We ran DSH on the point defect Co_Se (site 2 of 3) in zirconium selenide (ZrSe₃) [P2₁/m] (1 in 24) and found that its net spin magnetic moment per cell is 3 Bohr magnetons and its largest atomic spin magnetic moment is 2.701 Bohr magnetons.
When a neutral Ac-on-Cs antisite in CsAcS2 [R3m] (28-atom cell) is calculated with DFT (PBEsol) (remark: doubtful: the moment doesn't fit the electron count, so bands are partly filled on this k-mesh), the net spin magnetic moment per cell is 1.25 Bohr magnetons and the largest atomic spin magnetic moment is 0.178 Bohr magnetons.